DFT results

diamond (carbon), substitutional gold (Au(C)), charge 0, spin 3/2, about Td symmetry, nucleus: C with 3 C at 1.49 Å and 1 Au at 1.91 Å, 1.91 Å from the atom with the most spin, mean of 4 alike; r²SCAN on HSE06 geometries; net unpaired spin inside the atomic Voronoi polyhedron 0.378 electrons